At the rSCAN level, ReBa₂GeO₆ (P3̄m1, #164) (remark: doubtful: it includes the strain energy of another functional's geometry) shows an energy relative to the composition-weighted average of BaReO₃ and BaGeO₃ in their P63/mmc forms of 19.54 meV/atom.